Simulation summary

low-density amorphous InGaZnO₄ (5.24 g/cm³), Ga atom (bonded to 4 O; 3.48 Å from the defect) at interstitial H (charge +1; as a hydroxyl; nearest metals Zn at 2.4 Å, Zn at 2.5 Å, In at 2.7 Å, Ga at 3.5 Å and In at 3.6 Å) by HSE06 on r2SCAN geometries (remark: such values missed their lab check; a learned potential made the glass) → ⁷¹Ga quadrupole coupling C_Q (eQV_zz/h) 22.4 MHz